DFT results

beta-Nb₂C (P-31m, no. 162) by rev-vdW-DF2 -> near-Fermi-level density of states (DOS, window half-width ≈ 0.4 eV) 0.501 states/eV per atom